Crystal, Symmetry, System, Method, Remark, E_f [eV atom⁻¹], experiment
Ag1 O1 S1 Y1, "Pmm2, #25", -, GGA-PBE, -, -1.63, -
Co1 Pd2 Ru1 Si8, "P2/m, #10", -, GGA-PBEsol, doubtful: it includes the strain energy of another functional's geometry, -0.39, -
ordered Cd0.25Hg0.75Se0.25Te0.75, "P4/mmm, #123", -, PBEsol+D3(BJ), doubtful: it includes the strain energy of another functional's geometry, -0.12, -
C1 Ga1 Ge1 Nb1, "R3m, #160", -, PET-MAD-S 1.6 (machine-learned potential), doubtful: it relaxed to a cell whose proportions differ from the given one's by over 8%, 0.23, -
C1 N2 Nb2 Zr1, "P3m1, #156", -, r²SCAN, -, -1.20, -
F3 La2 Lu2 N3, "Pm, #6", -, SevenNet-l3i5+D3(BJ) (machine-learned potential), -, -2.64, -
Hg3 Pt1 Se3 Te1, "P4/mmm, #123", -, GGA-PBEsol, -, -0.04, -
Ba1 Hf1 In1 Sn2, "Cmmm, #65", -, PET-OMAD-S (machine-learned potential), -, -0.29, -
Hf1 Nb1 O6 Sr2, "P4/mmm, #123", -, DFT-LDA, doubtful: it includes the strain energy of another functional's geometry, -3.45, -
TaW4Ti3, Cmmm, -, GGA-PBEsol, -, -0.01, -
cubic perovskite PTO, -, Pmmm prior to relaxation, GGA-PBE, -, -2.25, "PbTiO3 (macedonite, P4mm): formation enthalpy -1198.7 kJ/mol, or -2.4847 eV/atom (298.15 K)"
In2GaP2As, P3m1, -, PET-MAD-S 1.6 (machine-learned potential), -, -0.37, -
K2 La1 Sc1 Te4, "C2/m, #12", -, GGA-PBEsol, -, -1.32, -
cubic BaTiO3, Pm-3m, -, GGA-PBEsol, -, -3.22, "BaTiO3 (P4mm): formation enthalpy -1659.8 kJ/mol, or -3.4405 eV/atom (298 K)"
SnP3 (tin triphosphide), "R-3m, #166", -, GGA-PBE, -, -0.03, -
CdP2 (cadmium diphosphide), "Pna2_1, #33", -, r²SCAN, -, -0.20, -